[r²SCAN+U] AgNiCrF6 (P-31c, #163) (remark: without LO-TO splitting): highest zone-center phonon frequency = 581 cm⁻¹
[r²SCAN+rVV10] InSe3 (P1, #1) (remark: without LO-TO splitting): highest zone-center phonon frequency = 251 cm⁻¹
[r²SCAN+rVV10] AgBiSnTe3 (P21/m, #11) (remark: has imaginary modes; without LO-TO splitting): highest zone-center phonon frequency = 137 cm⁻¹
[r2SCAN] Li8Ta2O9 (P-1, #2) (remark: without LO-TO splitting): highest zone-center phonon frequency = 840 cm⁻¹
[r2SCAN] chalcopyrite MgSiAs2 (I-42d, #122) (remark: without LO-TO splitting): highest zone-center phonon frequency = 393 cm⁻¹
[r2SCAN] Ge3SiO8 (P3221) (remark: without LO-TO splitting): highest zone-center phonon frequency = 1061 cm⁻¹
[r²SCAN+U] CaV2O4 (P21/c, #14) (remark: without LO-TO splitting): highest zone-center phonon frequency = 680 cm⁻¹
[r²SCAN+rVV10] VSe3 (P21/m) (remark: without LO-TO splitting): highest zone-center phonon frequency = 342 cm⁻¹
[r2SCAN] Ga5P3Se2S (Pmm2) (remark: without LO-TO splitting): highest zone-center phonon frequency = 406 cm⁻¹
[r²SCAN+U] AgNiAlF6 (P-31c) (remark: without LO-TO splitting): highest zone-center phonon frequency = 646 cm⁻¹
[r²SCAN+rVV10] BaAgSb (P63/mmc, #194) (remark: without LO-TO splitting): highest zone-center phonon frequency = 147 cm⁻¹
[r2SCAN] Cu4MnSi2S7 (C2, #5) (remark: without LO-TO splitting): highest zone-center phonon frequency = 536 cm⁻¹
[r2SCAN] KBS2O8 (P4/ncc, #130) (remark: without LO-TO splitting): highest zone-center phonon frequency = 1410 cm⁻¹
[r2SCAN] Ti5CuSb2 (I4/mcm, #140) (remark: without LO-TO splitting): highest zone-center phonon frequency = 343 cm⁻¹
[r2SCAN] EuFe4Sb12 (Im-3, #204) (remark: without LO-TO splitting): highest zone-center phonon frequency = 262 cm⁻¹
[r2SCAN] EuMnSbF (P4/nmm, #129) (remark: without LO-TO splitting): highest zone-center phonon frequency = 256 cm⁻¹
[r2SCAN] BaPdTeO6 (P312, #149) (remark: without LO-TO splitting): highest zone-center phonon frequency = 669 cm⁻¹
[r²SCAN+rVV10] β-CsSnI3 (remark: without LO-TO splitting): highest zone-center phonon frequency = 116 cm⁻¹
[r2SCAN] HfRuIrAl (F-43m) (remark: without LO-TO splitting): highest zone-center phonon frequency = 283 cm⁻¹
[r²SCAN+U] CrSnIrO6 (P42nm, #102) (remark: without LO-TO splitting): highest zone-center phonon frequency = 767 cm⁻¹
[r²SCAN+U] BaCoTe2O8 (C2/m) (remark: has imaginary modes; without LO-TO splitting): highest zone-center phonon frequency = 819 cm⁻¹
[r2SCAN] ZnZrF6 (R-3, #148) (remark: without LO-TO splitting): highest zone-center phonon frequency = 640 cm⁻¹
[r²SCAN+U] FeCrF6 (R-3) (remark: without LO-TO splitting): highest zone-center phonon frequency = 631 cm⁻¹
[r²SCAN+U] LaNbVO6 (C2, #5) (remark: has imaginary modes; without LO-TO splitting): highest zone-center phonon frequency = 735 cm⁻¹